First-principles data

With r²SCAN+rVV10, we obtain for SrPdBi3 (Pmn21) a CIE 1976 lightness of 78, an a* of 1, a color parameter b* of 1 and a metric chroma C*<sub>ab</sub> of 1.